* the gas-phase abstraction Ru(Me-amd)2(CO)2 + OH → Ru(CH3NC(CH2)NCH3)(Me-amd)(CO)2 + H2O, Me-amd: N,N'-dimethylacetamidinate: r2SCAN-D4//ωB97X-D3(BJ) (remark: the same calculation in ωB97M-V missed its lab check on transition metals' reaction enthalpies) reaction enthalpy ΔH<sub>r</sub> (298 K) -106.6 kJ/mol
* zinc-blende GaAs, Si–vacancy complex (SiGa–VAs), charge +1, spin 1/2, about Cs symmetry, nucleus: Ga with 4 As at 2.44 to 2.49 Å, 4.04 Å from the atom with the most spin: HSE06 (remark: this charge is never the stable one; the isotropic part lacks core polarization) ⁶⁹Ga isotropic hyperfine coupling 62.4 MHz, axial hyperfine coupling constant b of ⁶⁹Ga (with A∥ = a + 2b) 7.79 MHz